DFT results

| formula | symmetry | system | theory | remark | result |
|---|---|---|---|---|---|
| ordered Ba₀.₅Sr₀.₅SeO₄ | R-3, #148 | N_O center (4-fold site), x_N = 3.12% | DD-RSH-CAM | - | calculated energy separation between the highest filled and lowest empty states 5.684 eV; total spin moment m$_{s}$ of the cell 1 μ_B; largest atomic spin magnetic moment 0.659 μ_B |
| Mg$_{2}$Ge$_{2}$PAs$_{3}$ | P1, No. 1 | - | DFT-HSE06 | - | lattice parameter a 5.885 angstrom; b lattice parameter 5.926 angstrom; c-axis length 6.874 angstrom; crystallographic density D$_{x}$ 3.902 g/cc; mean nearest-neighbour distance 2.425 angstrom; average distance d$_{avg}$ from Ge to the 4 nearest atoms 2.409 angstrom |
| Hf$_{2}$NbC$_{3}$ | P$\bar{3}$m1, No. 164 | Nb-site Ti, 1 of 4 replaced | r2SCAN+rVV10+SOC | - | density of states within about 0.4 eV of the Fermi energy 0.220 states/eV per atom |
| Ti$_{3}$AgCu$_{4}$ | Pmm2, No. 25 | Ag-site Ni, 1 of 4 replaced | r2SCAN+rVV10 | - | substitution energy -0.6 eV |
| Au$_{8}$Ag$_{3}$(100) surface | C2/m, No. 12 | film thickness 8.8 Å | DFT-HSE06 | - | density of states within about 0.2 eV of the Fermi energy 0.255 states/eV per atom |
| IrZn2Ge | P63/mmc | (0001) surface, 16.4 Å film | r2SCAN+rVV10 | - | density of states within about 0.2 eV of the Fermi energy 0.187 states/eV per atom |
| Ca$_{2}$MgO$_{3}$ | P$\bar{3}$m1, No. 164 | O-site As (next to 3 Ca and 3 Mg), 1 of 12 replaced | DFT (LDA) | doubtful: it includes the strain energy of another functional's geometry | substitution energy 8.5 eV |
| Tl$_{2}$ZrF$_{6}$(10$\bar{1}$0) surface | P$\bar{3}$m1, No. 164 | film thickness 5.3 Å | vdW-DF3-opt2 | - | ionisation energy 7.6 eV |